Simulation summary

| Compound | Symmetry | Case | Method | Remark | Result |
|---|---|---|---|---|---|
| Cu2GeTeSe2 | #44 | (0 1 0) slab | r²SCAN | on (010), C next to Se, O to Cu and Ge | activation barrier E_a for dissociative adsorption of CO2(g) calculated with the r2SCAN functional 2.03 eV; kinetic barrier to dissociation of surface-bound CO2 with the r2SCAN meta-GGA 2.18 eV; energy of the CO2 dissociation transition state with the r2SCAN functional 2.03 eV; DFT-r2SCAN energy of side-by-side CO2 dissociation products 1.61 eV |
| Bi2GaLa | #191 | (30-31) slab | r²SCAN | on (30−31), with the saddle 0.49 eV below the gas | activation barrier E_a for dissociative adsorption of CO2(g) calculated with the r2SCAN functional 0.00 eV |